Within hybrid DFT (HSE06), B substituting for C, plus added H, near the SiO₂/4H-SiC(112̄0) interface (2.2 Å into the 4H-SiC from interface 1) (remark: one site in one model; the passivant doesn't stay bonded at the defect; its depth differs with its charge) is found to have a net magnetic moment (spin only) in charge state +2 of 0.00 Bohr magnetons.